Computed values

HSE06 run on N_O + H near the interface of amorphous Al2O3 on amorphous InGaZn4O7, at a depth of 2.2 Å in amorphous InGaZn4O7 from interface 1 (remark: one site in one model; includes a wider rearrangement of the stack; the passivant doesn't stay bonded at the defect; an unsure charge correction; its depth differs with its charge; not checked against measurements) finished: Eb (positive if bound) vs. interstitial H 6.9 Å into amorphous InGaZn4O7, EF at the valence band maximum of amorphous InGaZn4O7 = -0.62 eV